Simulation summary

| compound | case | method | remark | result |
|---|---|---|---|---|
| amorphous InGaZnO4 (cooled at 270 K/ps) | O atom (bonded to 1 In, 2 Ga and 1 Zn at 1.89 to 2.27 Å), defect-free, quenched sample 6 | LAK on r2SCAN geometries | such values missed their lab check; a learned potential made the glass | C_Q(¹⁷O) 1.63 MHz |
| gas-phase reaction SnH3(tBu) → SnH2 + isobutane | - | PBE0-D3(BJ) | not checked against measurements | enthalpy of activation at 298 K (one step) 208.6 kJ/mol; entropy of activation at 298 K and 1 bar (one step) 12 J/(mol K) |
| gaseous RuF3(OH) | name: trifluoro(hydroxo)ruthenium | binary-encounter-Bethe (BEB) theory on Hartree-Fock orbitals with an ωB97M-V threshold | not checked against measurements; its ionization threshold is unsure; Hartree-Fock's electronic state may differ from DFT's; a ground state's spin is unsure | ionization rate constant Kiz for Maxwellian electrons at Te = 2 eV 2.2e-17 m³/s; ionization rate constant Kiz for Maxwellian electrons at Te = 3 eV 3.3e-16 m³/s; ionization rate constant Kiz for Maxwellian electrons at Te = 5 eV 3.8e-15 m³/s; ionization rate constant Kiz for Maxwellian electrons at Te = 10 eV 3.2e-14 m³/s |
| BPSG dielectric containing three boron and two phosphorus atoms per 14 silicon atoms (represented by Si28B6P4O75) | one Ar atom, at one cell's lowest site, centred 3.11 Å from the nearest atom of the undisturbed glass, closest contact Ar to O 3.14 Å | PBE0-D3(BJ) on r2SCAN+rVV10 geometries | not checked against measurements; the glass is a bond-switching model | solution energy (relative to the free gas, negative if bound) -0.17 eV |